1. Sc3NpS6 [P21/m]: r²SCAN mean atomic volume 21 Å3/atom
2. Ba3NpZr2O9 [P-3m1]: r²SCAN mean atomic volume 16 Å3/atom
3. Mo4(P4O13)(PO4)(P2O7) [P-1]: r2SCAN+U mean atomic volume 14 Å3/atom
4. Sc4IrGe8 [Pmm2]: r²SCAN mean atomic volume 18 Å3/atom
5. C11H7Br2N5O6 [P-1]: r2SCAN+rVV10 mean atomic volume 12 Å3/atom
6. C24H26N6O4 [P-1]: r2SCAN+rVV10 mean atomic volume 9 Å3/atom
7. SrPdAuAl2 [P4/nmm]: r²SCAN mean atomic volume 21 Å3/atom
8. ScHfGe4 [Amm2]: r²SCAN mean atomic volume 18 Å3/atom
9. U2Pd2In [P4/mbm]: r²SCAN mean atomic volume 23 Å3/atom
10. Y2FePtC [P4/mmm]: r²SCAN mean atomic volume 18 Å3/atom
11. ScCo2Zn10 [Cmcm]: r²SCAN mean atomic volume 14 Å3/atom
12. V2MnFeIr2Al2 [P-4m2]: r²SCAN mean atomic volume 13 Å3/atom